Simulation summary

Q: What does r2SCAN with HSE06 band edges give for a lithium dopant on a strontium site (Li_Sr) in Bi2Sr2O2Se3 [C2/m] (growth conditions most conducive to defect formation)?
A: The formation energy with Fermi level in mid gap is 0.03 eV.